First-principles data

At the rev-vdW-DF2 level, the reaction CH2CCHC(CH2)OH* → CH2CCHC(CH2)O* + H* on Ni/Si-terminated NiSi(010) (axes b < a < c) shows a d(O–H) at the transition state for the bond being cleaved of 1.21 Å, a magnitude of the TS imaginary frequency with the slab atoms held fixed of 1196 1/cm, a net Bader charge of the adsorbate at the transition state of -1.80 e and a ΔE_ZPE‡ for the forward reaction of -0.19 eV.
According to r2SCAN ΔSCF, an In atom (with a share of the trapped electrons; neighbours O at 2.16, 2.19, 2.22 and 2.28 Å; nearest metal In at 2.95 Å; 2.94 Å from the defect) at interstitial H (charge -1; as a hydroxyl; nearest metals In at 2.4 Å, In at 2.5 Å, In at 2.7 Å, In at 2.9 Å and Ga at 3.2 Å) in a-InGaZnO (In:Ga:Zn = 10:1:1) (remark: not checked against measurements; a learned potential made the glass; it may ionize in a larger cell; metals trap two of the electrons, and in HSE06 such forms are almost never as stable as charge +1; includes a lasting rearrangement of the glass; without the cell's charged background, about 0.2 eV higher per unit of positive charge) has a core-electron binding energy shift ΔCEBE of In 3d from the In mean in the defect-free film of -0.44 eV.
At the r2SCAN ΔSCF on r2SCAN+rVV10 geometries level, a surface Ga atom (bonded to 5 O; 1.7 Å below the adsorbate-free surface's top heavy atom) beside reacted GaEt3 (split into C4H10Ga (on O) and C2H5 (on Ga)) on pristine β-Ga2O3(010) (coverage 0.73 per nm²) (remark: its lab check passed, but had no case like this; the surface is metastable, as it has a lower form; its calibration, in a metal, may not carry over; other products may be lower) shows a Ga 2p3/2 binding energy (referenced to the vacuum level of the adsorbate-free surface, calibrated to one measured line) of 1123.49 eV.
At the r2SCAN+rVV10 level, the etch step (*Si)2(*SiF)SiF + NF3(g) → (*Si)(*SiF)SiF2 + *Si(NF2) (NF3 breaking the Si-Si back bond) on F-terminated Si(100)-(2×1) (one F per dimer atom) (1.18 nm² cell) (remark: other bonds change too) shows a ZPE correction to E_a (adsorbed state → TS) of -0.05 eV, a ΔE_ZPE of the transition state vs. separated reactants of -0.03 eV and a ZPE correction to ΔE_rxn (product relative to separated reactants) of 0.02 eV.
According to rev-vdW-DF2//r2SCAN+rVV10, the reaction Al* + 3 F* + 2 Hacnac(g) → Al vacancy + AlF(acnac)2(g) + 2 HF(g) (acnac = 4-iminopent-2-en-2-olate) at a top Al atom (originally bonded to 3 F and 3 O) on fluorinated (0001)-oriented alpha-phase Al2O3, fluorine areal density 10.2×10¹⁴ cm⁻² (in a rebuilt form of the surface, 1.37 nm² cell) (remark: r2SCAN+rVV10 missed its lab check on which materials etch; the surface has many rebuilt forms, and lower ones may exist) has a net reaction energy per atom removed of 3.39 eV.
At the RPBE level, C diffusion along the coincidence interface of Cu(111) with C-terminated 3C-SiC(-1-1-1) (matched at 13:9 surface cells, rotated by 13.9°, SiC strained by -1.4% and -1.4%) (remark: the same calculation in r2SCAN missed its lab check; an idealized interface) shows an activation enthalpy of diffusion in the [-101] direction, including any defect formation enthalpy of 1.39 eV, an activation enthalpy of diffusion in the [1-21] direction, including any defect formation enthalpy of 1.39 eV, an activation energy difference relative to bulk diffusion, along the easiest direction of 0.33 eV and a Q_gb − Q_v + E_seg (minimum over directions, E_seg < 0 for segregation) of -0.29 eV.
At the DFT-r2SCAN level, an As dangling bond (backed by one As, one Ga and one In) with added SH near the interface of Al2O3 on As-terminated In0.5Ga0.5As(001) (0.9 Å into the In0.5Ga0.5As from interface 1, the upper As-terminated (001) face of In0.5Ga0.5As against Al2O3) (remark: one site in one model; the site was built around H, so may be tight; a lower structure may be missing; the passivant also bonds to other atoms; not checked against measurements) shows a passivation reaction energy (negative if exothermic) exchanging atoms with orthorhombic S8 and H2 molecules (Fermi level at mid-gap of In0.5Ga0.5As) of -0.64 eV and a reaction energy for defect + H2S → passivated defect + 1/2 H2 (negative if exothermic), Fermi level at midgap of In0.5Ga0.5As of -0.36 eV.
At the RPBE//rev-vdW-DF2 level, the reaction SiH3CH3* → CH3* + SiH3* on Si-terminated IrSi(011) (axes b < a < c) precovered with 5.1 F per nm² (1.57 nm² cell) (remark: the barrier may be too high, as the path starts above the reactants' lowest state; the surface itself rearranges; the layer rearranges into a higher form than its reference, and a lower one may exist; the clean surface's value is doubtful) shows a TS energy shift, covered minus clean surface, gas-referenced of 1.45 eV.
According to harmonic transition-state theory on RPBE//rev-vdW-DF2, the reaction CH3CH(CH3)OH* → CH3CH(CH2)OH* + H* on Mo(110) precovered with 10.7 F per nm² (1.12 nm² cell) (remark: the layer has a lower arrangement that the search missed; the layer rearranges into a higher form than its reference, and a lower one may exist; may be too fast, as any rise to the separated fragments isn't counted) has a base-10 logarithm of the forward reaction rate constant in s⁻¹ at 200 °C of -3.8, a base-10 logarithm of the forward reaction rate constant in s⁻¹ at 300 °C of -1.0 and a base-10 logarithm of the forward reaction rate constant in s⁻¹ at 400 °C of 0.9.
According to RPBE//rev-vdW-DF2, Al(CH3)F* dissociation into AlF* and CH3* on the Al/Ru-terminated RuAl(110) surface (remark: no saddle, as the path falls straight to the products) has an energy barrier of the proposed pathway from the adsorbed reactant of 0.03 eV.
At the r2SCAN molecular dynamics level, the recoil ejection of HfF4 from the surface of rearranged form of amorphous HfO2 with F, then modified (O replaced by 2 F: 2.5 per nm²) (kick along the outward normal to the group HfF4 as a whole with ligands that it shared with its neighbours, which has 1 Hf-F, 1 Hf-O and 3 F-Hf bonds to the surface and whose Hf lies 1.86 Å below the highest atom, 1.19 nm² cell at 0 K, one trajectory after a recoil of 9.157 eV) (remark: may be off, as the trajectory didn't conserve energy well; a learned potential made the glass) shows a HfF4 displacement along the outward normal at t = 20.04 fs of 0.51 Å, a HfF4 displacement along the outward normal at t = 44.04 fs of 1.02 Å, a HfF4 displacement along the outward normal at t = 74.04 fs of 1.51 Å, a HfF4 displacement along the outward normal at t = 116.04 fs of 2.03 Å, a HfF4 displacement along the outward normal at t = 167.04 fs of 2.52 Å and a HfF4 displacement along the outward normal at t = 224.04 fs of 3.01 Å.
At the DFT-r2SCAN level, Hf on Si's site in ZrSi2 (Cmcm) (the lowest of the inequivalent sites) (remark: not checked against measurements) shows a dissolution energy of Hf with elemental bulk Hf and Si as reference states of 1.20 eV.
According to DFT-HSE06, the C_O–Zn_In pair in bixbyite indium oxide (Ia-3, No. 206) (in its lowest form at each charge) (remark: not checked against measurements) has a formation enthalpy change ΔH_f of the defect (q = +3, E_F = E_VBM) at -1.5% hydrostatic volumetric strain of 195 meV, a formation enthalpy change ΔH_f of the defect (q = +3, E_F = E_VBM) at +1.5% hydrostatic volumetric strain of -205 meV, a change in defect formation energy at -2% biaxial strain in the (001) plane, most favorable orientation, charge state +3, Fermi level at the VBM of 122 meV, a change in defect formation energy at +2% biaxial strain in the (001) plane, most favorable orientation, charge state +3, Fermi level at the VBM of -342 meV, an E_form(ε = -1%) − E_form(ε = 0), uniaxial σ ∥ [110], q = +3, E_F = E_V, lowest-energy orientation of 5 meV and an E_form(ε = +1%) − E_form(ε = 0), uniaxial σ ∥ [110], q = +3, E_F = E_V, lowest-energy orientation of -90 meV.
According to harmonic transition-state theory on optB88-vdW//rev-vdW-DF2, the reaction Ru(C6H6)(tmm)* → Ru(cyclo[CCHCHCHCHCH])(tmm)* + H* on Ru(0001) precovered with 7.5 NH per nm² (1.59 nm² cell, tmm: trimethylenemethane) (remark: the same calculation in rev-vdW-DF2 missed its lab check on clean surfaces' barriers; the layer has a lower arrangement that the search missed; the barrier may be too high, as the path starts above the reactants' lowest state; may be too fast, as any rise to the separated fragments isn't counted) has a base-10 logarithm of the forward reaction rate constant in s⁻¹ at 200 °C of 7.7, a base-10 logarithm of the forward reaction rate constant in s⁻¹ at 300 °C of 8.7 and a base-10 logarithm of the forward reaction rate constant in s⁻¹ at 400 °C of 9.3.
According to DFT-r2SCAN, an O dangling bond (backed by one Si) with added H near the interface of SiO2 on Si(001) under 1.5% biaxial tension (5.4 Å into the amorphous SiO2 from interface 1) (remark: one site in one model; a lower structure may be missing; the same calculation in HSE06 missed its lab check) has a H binding energy (positive if bound) relative to interstitial H 5.2 Å into amorphous SiO2, Fermi level at the VBM of Si of 3.43 eV, a H binding energy, E_F at the center of the Si band gap, reference interstitial H 5.2 Å into amorphous SiO2, positive when bound of 3.43 eV and a hydrogen binding energy relative to the interstitial 5.2 Å inside amorphous SiO2, with the Fermi level at the silicon conduction band minimum (positive if bound) of 3.43 eV.
According to DFT-r2SCAN, an O atom (bonded to 2 Ga and 1 Zn at 1.82 to 1.93 Å) in non-crystalline Ga-Zn oxide of metal composition Ga:Zn = 1:2 (defect-free, quenched sample 6) (remark: such values missed their lab check; a learned potential made the glass) has a ¹⁷O NMR quadrupolar coupling parameter C_Q of 5.24 MHz and an EFG tensor asymmetry of 0.38.
According to DFT-HSE06, the Se_P–V_P pair in gallium phosphide (in the lowest form on its migration path) (remark: a rival form or path lies close; not checked against measurements) has a relaxation volume (charge state -2, electron reservoir at the VBM) of -0.7 Å^3 and a relaxation volume in charge state -2 with the Fermi level at the conduction band minimum of 5.7 Å^3.
At the harmonic transition-state theory on rev-vdW-DF2 level, the surface reaction O2(ad) → 2 O(ad) on Ir(111) with coadsorbed acetylacetonate (acac) at 3.1 nm⁻² (1.61 nm² cell, acac: acetylacetonate) (remark: this method missed its lab check on clean surfaces' barriers; the layer rearranges into a lower form than its reference; the layer has a lower arrangement that the search missed; counts from the reactant's rearranged layer; the search may have missed a lower arrangement of the layer) shows a log10 k_b (s⁻¹ per site, unit coverages) at 300 °C of -6.6.
At the transition-state theory on r2SCAN+rVV10 level, the reaction O-H* + SiMe4 → O-SiMe3* + CH4 (first ligand exchange) on amorphous SiO2 with 4.1 OH per nm² (1.45 nm² cell) (remark: this method missed its lab check on barriers; one patch of a glass that a learned potential made; the reference surface relaxed to a lower form) shows a base-10 log of the elementary-step rate constant, in s⁻¹, from the adsorbed initial state at 300 °C of -0.3 and a base-10 log of the elementary-step rate constant, in s⁻¹, from the adsorbed initial state at 400 °C of 1.7.
At the DFT-r2SCAN level, an O atom (bonded to 3 In at 2.07 to 2.11 Å) in amorphous In-Ga-Zn oxide (In:Ga:Zn = 4:1:1) (defect-free, quenched sample 7) (remark: such values missed their lab check; a learned potential made the glass) shows a ¹⁷O NMR quadrupolar coupling parameter C_Q of 3.56 MHz and an EFG tensor asymmetry of 0.37.
According to DD-r2SCAN, the Ga_Mg–Ti_Mg pair in magnesium oxide (in its lowest form at each charge) (remark: not checked against measurements) has a (−1/+1) charge transition level above the VBM of 7.07 eV, a dε(+1/-1)/dP, referenced to the VBM of 40 meV/GPa and a pressure dependence of the (+1/-1) level depth below E_C, d(E_C − E_T)/dP of 25 meV/GPa.
At the TASK level, oxygen interstitial close to the SiO2/Si3N4 interface (5.8 Å into the amorphous SiO2 from interface 1, bonded to 1 O + 1 Si at charge 0, bonded to 2 Si at charge -2) (remark: one site in one model; one charge is only metastable; the defect moves or rebonds away from this site; its depth differs with its charge; the same calculation in HSE06 missed its lab check) shows a trap energy E_T − E_V for the 0/-2 transition, with respect to the a-Si3N4 valence band of -0.34 eV and a trap energy E_T − E_V for the -1/-2 transition, with respect to the a-Si3N4 valence band of -0.98 eV.
At the DFT-r2SCAN level, N trapped at a vacancy of C in V2AlC (P63/mmc) (N next to 6 V) shows a minimum N-V distance of 2.00 Å and a N–vacancy distance (vacancy on the nearest ideal C site) of 0.00 Å.
According to HISS, O_C in cubic diamond (carbon) (net spin 1 μB at charge +1 and 0 μB at charge 0) (remark: the spin is unsure; may be a broken-symmetry spin state; such values missed their lab check) has a luminescence band width at 0 K for capture of a hole by the defect with charge 0 of 0.35 eV.
At the DFT-r2SCAN level, MgZnO2 (Pmc21) with Ga replacing 12.5% of the Mg atoms, i.e. 2.6×10²¹ Ga atoms per cm³ (ordered alloy, periodic array of neutral dopants, at the undoped r2SCAN lattice, no spin-orbit coupling) (remark: not checked against measurements) shows an ε_F − ε_c for the undoped host with a jellium background at matched electron concentration of 1.576 eV.
According to DFT-r2SCAN, the Mo_Cu substitutional defect at the (112) symmetric [1-10]-tilt grain boundary in θ-CuAl2 (most stable site, one solute atom per 0.83 nm²) has a distance from the Mo solute to the nearest Al atom of 2.54 Å, a distance from the Mo solute to the nearest Cu atom of 2.65 Å, a Bader partial charge of the Mo impurity atom of -2.18 e and a Voronoi volume of the Mo solute of 14.6 Å^3.
According to DFT-HSE06, an In vacancy with added 2 H near the interface of amorphous HfO2 on amorphous In2O3 (3.0 Å into the amorphous In2O3 from interface 1) (remark: one site in one model; includes a wider rearrangement of the stack; not checked against measurements) has a binding energy against dissociation into 2 free H atoms (positive = bound), at E_F = E_C of amorphous In2O3 of 8.25 eV.
At the transition-state theory on r2SCAN+rVV10 level, Pt/Os(0001) (single adatom, B step, triangular microfacet) (remark: this method missed its lab check on barriers) shows an adatom jump rate per path on the terrace at 25 °C of 240000 s⁻¹, an adatom jump rate per path on the terrace at 100 °C of 6e+06 s⁻¹, an adatom jump rate per path on the terrace at 250 °C of 2.3e+08 s⁻¹ and an adatom jump rate per path on the terrace at 400 °C of 1.8e+09 s⁻¹.
According to rev-vdW-DF2, the elementary step *PtF → *Pt + *F on Pt(111) (remark: this method puts whole depositions too far uphill) has a reaction energy with each species adsorbed separately of 0.92 eV.
According to HSE06 on r2SCAN geometries, a Ga atom (with a share of the trapped electrons; neighbours O at 1.88, 1.90 and 2.03 Å; nearest metal Zn at 2.47 Å; 1.57 Å from the defect) at an O vacancy with one H 3.9 Å away (charge -1; as H on metal; the missing O was bonded to 1 Ga and 3 Zn; the metals nearest to the vacant site are Ga at 1.6 Å, Zn at 1.6 Å, Ga at 2.0 Å, Ga at 3.2 Å and Ga at 3.3 Å) in amorphous In-Ga-Zn oxide (In:Ga:Zn = 1:3:2) (remark: such values missed their lab check; a learned potential made the glass; it may ionize in a larger cell; metals trap two of the electrons, and in HSE06 such forms are almost never as stable as charge +1; the sign means little, as η is near 1) has a ⁷¹Ga quadrupolar coupling constant C_Q of -22.9 MHz and an EFG tensor asymmetry of 0.87.
At the LAK on r2SCAN geometries level, an O atom (bonded to 2 In and 1 Ga; 3.03 Å from the defect) at an O vacancy holding one H (charge +1; as H on metal; the missing O was bonded to 1 In and 2 Ga; nearest metals Ga at 1.8 Å, In at 1.9 Å, Ga at 2.8 Å, Ga at 3.3 Å and Ga at 3.4 Å) in a-InGaZnO (In:Ga:Zn = 2:3:1) (remark: such values missed their lab check; a learned potential made the glass) shows a ¹⁷O NMR quadrupolar coupling parameter C_Q of 4.50 MHz.
According to DFT-r2SCAN, an O atom (bonded to 2 In and 2 Zn; 3.36 Å from the defect) at interstitial H (charge -1; as a hydroxyl; nearest metals Zn at 2.5 Å, In at 2.8 Å, Zn at 2.9 Å, Zn at 3.1 Å and In at 3.1 Å) in non-crystalline In-Zn oxide of metal composition In:Zn = 1:2 (remark: not checked against measurements; a learned potential made the glass; it may ionize in a larger cell; metals trap two of the electrons, and in HSE06 such forms are almost never as stable as charge +1; without the cell's charged background, about 0.2 eV higher per unit of positive charge; with the core hole its sign may differ) has an initial-state O 1s core-level binding energy shift relative to the O average in the defect-free film of -0.38 eV and an O 1s binding energy shift in the initial-state approximation, relative to the same atom without the defect of 0.14 eV.